Formula  Case  Functional  Remark  Quadrupole coupling C_Q of ⁶⁷Zn [MHz]
amorphous Ga-Zn oxide (Ga:Zn = 1:5)  Zn atom (bonded to 4 O; 3.25 Å from the defect) at an O vacancy holding one H (charge +1; as H on metal; the missing O was bonded to 1 Ga and 2 Zn; nearest metals Ga at 1.8 Å, Zn at 1.9 Å, Zn at 2.4 Å, Zn at 3.3 Å and Zn at 3.6 Å)  HSE06 on r2SCAN geometries  such values missed their lab check; a learned potential made the glass; the sign means little, as η is near 1  -27.0